Computed values

Sn2NF4Cl in Pmmm | PET-MAD-S 1.6 (machine-learned potential) | incompressibility 78 GPa